First-principles data

## PbAl2O4 (Ama2)
DFT (r2SCAN) results
electronic permittivity by r2SCAN: 3.46

## clinopyroxene MgGeO3 (C2/c)
DFT (r2SCAN) results
electronic permittivity by r2SCAN: 3.17

## monoclinic Ba2Mg3F10 (C2/m)
DFT (r2SCAN) results
electronic permittivity by r2SCAN: 2.24

## Ag2HgGeS4 (Pc)
DFT (r2SCAN) results
electronic permittivity by r2SCAN: 7.34

## antifluorite K2Te
DFT (r2SCAN) results
electronic permittivity by r2SCAN: 3.24

## rocksalt-derived Mg2NbN3 (C2/m)
DFT (r2SCAN) results
electronic permittivity by r2SCAN: 8.35

## rhombohedral NaYSe2 (R-3m)
DFT (r2SCAN) results
electronic permittivity by r2SCAN: 5.35

## tetragonal AgHg2AlS4 (I-42m)
DFT (r2SCAN) results
electronic permittivity by r2SCAN: 6.94

## GaAlTe2 (P-6m2)
DFT (r2SCAN) results
electronic permittivity by r2SCAN: 7.79

## imiterite Ag2HgS2
DFT (r2SCAN) results
electronic permittivity by r2SCAN: 9.25

## orthorhombic MgCrO4 (Cmcm)
DFT (r2SCAN) results
electronic permittivity by r2SCAN: 3.49

## tetragonal TiGeO4 (I41md)
DFT (r2SCAN) results
electronic permittivity by r2SCAN: 5.57